- monoclinic SnLi (P2/m, monoclinic): r²SCAN formation energy from the elements -0.33 eV per atom [expt.: SnLi (ζ): formation enthalpy = -70.2 kJ/mol]
- cubic perovskite FeCaO₃ (Pm3̄m, cubic), transition: Curie: PBE force theorem θ_CW (magnetic force theorem) 1150 K, spin-wave bandwidth (magnetic force theorem) 341 meV, force-theorem spin wave stiffness coefficient 319 meV Å²
- rhombohedral TlNa₂KBr₄ (R3̄m, rhombohedral): r²SCAN+rVV10 V/N 30.3 Å^3/atom
- orthorhombic CrFeMnS₄ (Imma, orthorhombic): r²SCAN V/N 17.9 Å^3/atom